Formula; Symmetry; Case; expt.; Method; Remark; Result
ZnSn2; C2/m; -; -; DFT-LDA; -; lowest optical phonon at the zone centre (negative if imaginary) 14.55 cm⁻¹
palladium nickel arsenide PdNiAs; P-62m; -; PdNiAs (majakite): density = 10.5 g/cm³ (calculated from cell, X-ray); r2SCAN meta-GGA; -; "lattice constant a 6.173 Å; lattice constant c 3.757 Å; density 9.644 g/cm³; mean distance to the nearest neighbour 2.429 Å"
gallium scandium aluminum nitride Ga2Sc2AlN5; R3m; at 12 GPa; -; r2SCAN meta-GGA; -; "lowest optical phonon at the zone centre (negative if imaginary) 116.7 cm⁻¹; mean electronic relative permittivity 7.732; long-wavelength refractive index (mean over directions) 2.781"
indium niobium oxide InNbO4; Pnc2; +2.4% biaxial strain parallel to (001), zero out-of-plane strain; -; rMS-RPBEl; -; "energy relative to the unstrained cell 14.53 meV/atom; mean in-plane stress, positive in tension 8.019 GPa"
Hf-Zn-In compound HfZnIn2; P4/mmm; -; -; r²SCAN+rVV10; doubtful: it includes the strain energy of another functional's geometry; energy of formation -0.21 eV/atom
vanadium gallium fluoride VGaF6; R-3; (0001) biaxial strain, ε = +2.25%; -; DFT (PBEsol); -; "largest spin moment on one atom 1.614 μB; energy relative to the unstrained cell 1.513 meV/atom; mean in-plane stress, positive in tension 0.858 GPa"
Ca4NBiTe; Cmcm; -; -; SOGGA11; doubtful: it includes the strain energy of another functional's geometry; energy of formation -1.16 eV/atom
Pb5CdSe3Te3; P3m1; -; -; r2SCAN meta-GGA; -; lowest optical phonon at the zone centre (negative if imaginary) 24.25 cm⁻¹